Computed values

We ran LDA on a parallel bilayer of BN in Ab Bc stacking (at -4% biaxial strain, sites lettered from the bottom, anions in capitals) (remark: not checked against measurements) and found that its energy of the valence band top measured from the vacuum level above is -5.821 eV and its CBM energy referenced to the top-surface vacuum level is -1.273 eV.
We ran r²SCAN+rVV10 on a short-circuited Ti(0001)/wurtzite Al0.67Sc0.33N(0001)/Ti(0001) capacitor (8 cation planes thick, ordered alloy with zigzag chains of the rarer cation, hcp Ti strained to fit the film, single domain, at the interface that the polarization points away from) (remark: not checked against measurements; an electrode reconstructed; an interface reacted) and found that its areal density of Sc(film)–Ti(electrode) contacts is 21.7 per nm², its shortest distance from a film scandium atom to an electrode titanium atom is 2.87 Å and its average Sc(film)–Ti(electrode) contact distance is 3.26 Å.